Calculated properties

Q: What does LAK on r2SCAN geometries give for a Zn atom (bonded to 4 O and 1 H; to 4 O without the defect; 2.12 Å from the defect) at interstitial H (charge -1; as H on metal; nearest metals In at 1.9 Å, Zn at 2.1 Å, Ga at 2.1 Å, Zn at 2.3 Å and In at 3.1 Å) in amorphous form of InGaZnO₄ (remark: such values missed their lab check; a learned potential made the glass; usually not the lowest form at this charge)?
A: The ⁶⁷Zn NMR quadrupolar coupling parameter C_Q is 19.9 MHz.

Task: estimate the r2SCAN+rVV10 result for Mo adsorbed on free-standing single-layer 2H-MoS₂ (remark: the same atoms are lower as another defect; such values missed their lab check).
Answer: (+/0) defect level above the top of the valence band 1.12 eV, (+/0) defect level below the bottom of the conduction band 0.65 eV, ε(+1/0) vs. vacuum -5.04 eV, (0/−) defect level above the top of the valence band 1.90 eV, (0/−) defect level below the bottom of the conduction band -0.13 eV and ε(0/-1) vs. vacuum -4.26 eV

Q: What does r2SCAN+rVV10 give for the reaction Cl* + H2 → H* + HCl on Cu(100), with half a layer of Cl in fourfold hollows (c(2×2)) (1.01 nm² cell)?
A: The product-state length of the newly formed H–Cu bond is 1.85 Å.

Task: estimate the optB86b-vdW on r2SCAN geometries result for a substitutional copper impurity at the cobalt site (Cu_Co) in cobalt disilicide (CoSi₂) (#225) (chemical potentials bounded by the elemental phases or spontaneous vacancy formation, competing compounds not considered) (remark: not checked against measurements).
Answer: Cu impurity formation energy in the Co-rich limit, referenced to bulk Cu 1.34 eV and Cu impurity formation energy in the Si-rich limit, referenced to bulk Cu 0.00 eV

Task: estimate the RPBE result for boron in an interstitial position (Bᵢ) in molybdenum (Mo) (in the lowest-energy configuration along its migration path) (remark: the same calculation in PBEsol missed its lab check).
Answer: defect relaxation volume 10.1 Å^3

Q: What does rev-vdW-DF2//r2SCAN+rVV10 give for the reaction O-H* + AlMe3 → O-AlMe2* + CH4 (AlMe3 = trimethylaluminium) at a full inhibitor layer of aniline (bound by aniline + OH* → C6H6N* + H2O; 4.5 per nm²), less one molecule per cell, on OH-terminated amorphous Al₂O₃ (7.2 OH nm⁻²) (surface cell area 1.11 nm²) (remark: not checked against measurements; one patch of a glass that a learned potential made; the slab has a lower form)?
A: The energy of the transition state with respect to the separated reactants is 0.10 eV, the ΔE‡ (from the adsorbed state) is 0.95 eV, the TS energy on the inhibited surface relative to that on the uninhibited surface, each at its best site is 1.42 eV, the adsorbed-product state energy with respect to the isolated reactants is -1.67 eV and the energy of the separated products relative to the separated reactants is -1.89 eV.

Task: estimate the ωB97M-V/SMD//B3LYP-D4 result for intermediate 2 of the aqueous Si(NH₂)₃-NHSi(OH)₃ + OH⁻ reaction (silicon nitride cluster model, Si–N cleavage) (3 further explicit waters, etchant at 1 mol/L, associative path; at this point: adduct).
Answer: Si–N(leaving group) Wiberg bond index 0.75, intrinsic atomic orbital partial charge on the central silicon atom 1.73 e, IAO atomic charge on the departing N atom -1.21 e and WBI of the newly formed Si–O bond 0.60

Task: estimate the HSE06-D3//r2SCAN+rVV10 result for EtOH adsorbed on hydroxylated wurtzite ZnO(10-10), with 3.0 terminal OH, 3.0 bridging OH and 3.0 H2O per nm² (coverage 0.75 × 10¹⁴ cm⁻², molecular state) (remark: not checked against measurements).
Answer: adsorbate binding energy Eb (more negative = stronger binding) -0.77 eV

Task: estimate the HISS result for interstitial O in amorphous Ga-Zn oxide (Ga:Zn = 1:5) (at a site where it rests at charge 0 as a peroxide ion, with O bonded to Zn at 1.93 Å, Zn at 2.08 Å, and O bonded to Zn at 1.94 Å, Zn at 1.98 Å) (remark: a learned potential made the glass; not checked against measurements, and a related check on crystals missed; one site in one model; includes a lasting rearrangement of the glass).
Answer: (0/2−) defect level below the bottom of the conduction band 1.62 eV and (0/2−) defect level above the top of the valence band 1.77 eV

Task: estimate the r2SCAN+rVV10//rev-vdW-DF2 result for the reaction Ru(chd)* → Ru(cyclo[CH2CHCHCHCHCH])* + H* on Ru(10-15) (chd: 1,3-cyclohexadiene) (remark: the same calculation in rev-vdW-DF2 missed its lab check).
Answer: forward barrier Ea,fwd, referenced to the adsorbed reactant 0.31 eV

Task: estimate the HISS result for a missing oxygen atom (v_O) in ferroelectric orthorhombic hafnium(IV) oxide (O site with 4 Hf ligands, mean bond length 2.18 Å, net spin moment 1 μB when the charge is +1 and 0 μB when it is 0, metastable geometry at charge +1) (remark: this method missed its lab check).
Answer: (+/0) defect level above the top of the valence band 4.52 eV and (+/0) defect level below the bottom of the conduction band 2.45 eV

Task: estimate the ωB97M-V//ωB97X-D3(BJ) result for the dipolar dissociation (DD) channel e⁻ + ZrF₄(PH₃) → F⁻ + [ZrF₃(PH₃)]⁺ + e⁻ (gas phase) (remark: not checked against measurements).
Answer: 0 K thermochemical threshold energy 9.59 eV